Calculated properties

| Crystal | Case | Functional | Remark | ETS relative to the separated reactants [eV] | ΔE‡ (from the adsorbed state) [eV] | Reaction energy before product desorption, relative to the separated reactants [eV] | Reaction energy from the separated reactants to the separated products [eV] |
|---|---|---|---|---|---|---|---|
| a-SiO₂ (4.1 OH/nm²) | reaction O-[C2H6ClSi]* + HfCl4 → O-HfCl3* + [C2H6ClSi]Cl at a full inhibitor layer of dichlorodimethylsilane (bound by SiMe2Cl2 + H* → SiC2H6Cl* + HCl; 2.8 per nm²), less one molecule per cell,, cell footprint 1.45 nm² | r2SCAN+rVV10 | not checked against measurements; one patch of a glass that a learned potential made; the slab has a lower form | 1.27 | 2.18 | 0.03 | -0.14 |